- OH-terminated amorphous SiO2 (4.1 OH nm⁻²), bis(ethylcyclopentadienyl)ruthenium adsorbed on a full inhibitor layer of (dimethylamino)trimethylsilane (bound by SiMe3(NMe2) + H* → SiC3H9* + C2H7N; 2.8 per nm²), less one molecule per cell,, supercell area of 1.45 nm²: transition-state theory on ωB97M-V//r2SCAN+rVV10 (remark: not checked against measurements; one patch of a glass that a learned potential made; the slab has a lower form; with estimated vibrations) Arrhenius activation energy of molecular desorption (250 °C) 0.77 eV, log10 of the rate constant of molecular desorption in s⁻¹ (150 °C) 9.0, log10 of the rate constant of molecular desorption in s⁻¹ (250 °C) 10.8, log10 of the rate constant of molecular desorption in s⁻¹ (350 °C) 12.0
- OH-terminated amorphous Al2O3 (7.2 OH nm⁻²), trimethylaluminium adsorbed on a full inhibitor layer of acetic acid (bound by AcOH + OH* → C2H3O2* + H2O; 5.4 per nm²), less one molecule per cell,, supercell area of 1.11 nm²: transition-state theory on optB88-vdW//r2SCAN+rVV10 (remark: not checked against measurements; one patch of a glass that a learned potential made; the reference layer relaxed to a lower form; the slab has a lower form; with estimated vibrations) Arrhenius activation energy of molecular desorption (250 °C) 1.48 eV, log10 of the rate constant of molecular desorption in s⁻¹ (150 °C) 1.7, log10 of the rate constant of molecular desorption in s⁻¹ (250 °C) 5.1, log10 of the rate constant of molecular desorption in s⁻¹ (350 °C) 7.4
- bare Ru(0001), (cyclopentadienyl)trimethoxohafnium adsorbed on a full inhibitor layer of acetylacetone (enol) (bound by Hacac → C5H7O2* + ½ H2; 2.5 per nm²), 1.57 nm² cell: transition-state theory on optB88-vdW//r2SCAN+rVV10 (remark: not checked against measurements; with estimated vibrations) Arrhenius activation energy of molecular desorption (250 °C) 0.93 eV, log10 of the rate constant of molecular desorption in s⁻¹ (150 °C) 7.3, log10 of the rate constant of molecular desorption in s⁻¹ (250 °C) 9.4, log10 of the rate constant of molecular desorption in s⁻¹ (350 °C) 10.8
- OH- and NH-terminated β-Si3N4(0001) (6.0 OH/nm², 6.0 NH/nm²), bis(2,4-dimethylpentadienyl)ruthenium adsorbed, supercell area of 1.50 nm²: transition-state theory on r2SCAN+rVV10 (remark: not checked against measurements; the slab has a lower form) Arrhenius activation energy of molecular desorption (250 °C) 0.77 eV, log10 of the prefactor of molecular desorption in s⁻¹ (250 °C) 17.7, log10 of the rate constant of molecular desorption in s⁻¹ (150 °C) 8.5, log10 of the rate constant of molecular desorption in s⁻¹ (250 °C) 10.3, log10 of the rate constant of molecular desorption in s⁻¹ (350 °C) 11.4, log10 of the rate constant of molecular desorption in s⁻¹ (450 °C) 12.3
- bare Cu(111), octylphosphonic acid adsorbed, 1.48 nm² cell: transition-state theory on rev-vdW-DF2//r2SCAN+rVV10 (remark: this method missed its lab check on desorption; crowded by its periodic images) Arrhenius activation energy of molecular desorption (250 °C) 1.41 eV, log10 of the rate constant of molecular desorption in s⁻¹ (150 °C) 3.3, log10 of the rate constant of molecular desorption in s⁻¹ (250 °C) 6.6, log10 of the rate constant of molecular desorption in s⁻¹ (350 °C) 8.7, log10 of the rate constant of molecular desorption in s⁻¹ (450 °C) 10.3
- amorphous HfO2 with 6.7 OH per nm², (cyclopentadienyl)tris(dimethylamido)hafnium adsorbed on a full inhibitor layer of benzenethiol (bound by PhSH + OH* → C6H5S* + H2O; 4.2 per nm²), 1.19 nm² cell: transition-state theory on optB88-vdW//r2SCAN+rVV10 (remark: not checked against measurements; one patch of a glass that a learned potential made; with estimated vibrations) Arrhenius activation energy of molecular desorption (250 °C) 0.94 eV, log10 of the rate constant of molecular desorption in s⁻¹ (150 °C) 7.8, log10 of the rate constant of molecular desorption in s⁻¹ (250 °C) 10.0, log10 of the rate constant of molecular desorption in s⁻¹ (350 °C) 11.5
- bare W(110) slab, tricarbonyl(cycloheptatriene)molybdenum adsorbed on a full inhibitor layer of trimethoxy(propyl)silane (bound by Si(nPr)(OMe)3 → SiC5H13O2* + CH2O* + ½ H2; 2.0 per nm²), supercell area of 1.48 nm²: transition-state theory on rev-vdW-DF2//r2SCAN+rVV10 (remark: not checked against measurements; with estimated vibrations) Arrhenius activation energy of molecular desorption (250 °C) 0.66 eV, log10 of the rate constant of molecular desorption in s⁻¹ (150 °C) 10.1, log10 of the rate constant of molecular desorption in s⁻¹ (250 °C) 11.6, log10 of the rate constant of molecular desorption in s⁻¹ (350 °C) 12.6
- bare Mo(110) slab, Mo(CO)6 adsorbed on a full inhibitor layer of trimethoxy(phenyl)silane (bound by SiPh(OMe)3 → SiC9H13O3* + ½ H2; 1.3 per nm²), less one molecule per cell,, supercell area of 1.54 nm²: transition-state theory on optB88-vdW//r2SCAN+rVV10 (remark: not checked against measurements; the adsorbed molecule has taken so much charge that it has all but reacted; with estimated vibrations) Arrhenius activation energy of molecular desorption (250 °C) 4.70 eV, log10 of the rate constant of molecular desorption in s⁻¹ (150 °C) -35.5, log10 of the rate constant of molecular desorption in s⁻¹ (250 °C) -24.8, log10 of the rate constant of molecular desorption in s⁻¹ (350 °C) -17.5
- bare (100) face of TiN, MoOCl4 adsorbed on a full inhibitor layer of butanethiol (bound by BuSH → C4H9S* + ½ H2; 5.6 per nm²), less one molecule per cell,, supercell area of 1.78 nm²: transition-state theory on r2SCAN+rVV10 (remark: not checked against measurements; it binds more strongly between the inhibitors; rates may be too high at low temperature; the adsorbed precursor is ionized, so this holds only at about one per cell; the reference layer relaxed to a lower form; with estimated vibrations) Arrhenius activation energy of molecular desorption (400 °C) 1.20 eV, log10 of the prefactor of molecular desorption in s⁻¹ (400 °C) 16.6, log10 of the rate constant of molecular desorption in s⁻¹ (250 °C) 5.0, log10 of the rate constant of molecular desorption in s⁻¹ (400 °C) 7.6, log10 of the rate constant of molecular desorption in s⁻¹ (550 °C) 9.2
- bare WC(0001), ending in W, MoCl5 adsorbed on a full inhibitor layer of aniline (bound by aniline → C6H6N* + ½ H2; 3.4 per nm²), less one molecule per cell,, supercell area of 0.88 nm²: transition-state theory on rev-vdW-DF2//r2SCAN+rVV10 (remark: not checked against measurements; with estimated vibrations) Arrhenius activation energy of molecular desorption (400 °C) 3.33 eV, log10 of the rate constant of molecular desorption in s⁻¹ (250 °C) -13.1, log10 of the rate constant of molecular desorption in s⁻¹ (400 °C) -5.9, log10 of the rate constant of molecular desorption in s⁻¹ (550 °C) -1.4
- bare cubic TaN(100), distorted, HfI4 adsorbed, supercell area of 1.54 nm²: transition-state theory on rev-vdW-DF2//r2SCAN+rVV10 (remark: not checked against measurements; a structure isn't fully relaxed; its electronic state is in doubt; the ideal slab's distortion is peculiar to this cell) Arrhenius activation energy of molecular desorption (250 °C) 3.92 eV, log10 of the rate constant of molecular desorption in s⁻¹ (150 °C) -27.9, log10 of the rate constant of molecular desorption in s⁻¹ (250 °C) -18.9, log10 of the rate constant of molecular desorption in s⁻¹ (350 °C) -12.9, log10 of the rate constant of molecular desorption in s⁻¹ (450 °C) -8.5